Computed values

h-BN in P63/mmc, Be on B's site next to C on B's site, at the measured lattice, charge -1, spin 1/2, about Cs symmetry by r2SCAN on HSE06 geometries -> sum of B atomic spin populations 0.38 electrons, sum of Be atomic spin populations 0.01 electrons, sum of C atomic spin populations 0.51 electrons, sum of N atomic spin populations 0.10 electrons